DFT results

Task: estimate the r2SCAN+U result for perovskite DyO₃V.
Answer: mean Dy on-site force constant 226 N/m, mean V on-site force constant 335 N/m and mean O on-site force constant 199 N/m

Q: What does r²SCAN give for BaMgSi (Pnma)?
A: The mean Ba on-site force constant is 62 N/m, the mean Mg on-site force constant is 59 N/m and the mean Si on-site force constant is 70 N/m.

Q: What does r²SCAN give for MgTe6O13 (R-3)?
A: The mean Mg on-site force constant is 126 N/m, the mean Te on-site force constant is 399 N/m and the mean O on-site force constant is 198 N/m.

Q: What does r²SCAN give for Gd2MoO3(SeO3)3 (P-1)?
A: The mean Gd on-site force constant is 198 N/m, the mean Mo on-site force constant is 808 N/m, the mean Se on-site force constant is 523 N/m and the mean O on-site force constant is 230 N/m.